DFT results

We ran optB88-vdW//r²SCAN+rVV10 on the reaction O-H* + MoCl5 → O-MoCl4* + HCl on (101) surface of α-cristobalite SiO$_{2}$ with 4.9 single Si-OH groups per nm² (slab cell with a surface area of 1.63 nm²) (remark: r2SCAN+rVV10 missed its lab check on barriers; a higher saddle may lie on the way) and found that its transition-state energy (relative to the separated reactants) is -1.03 eV.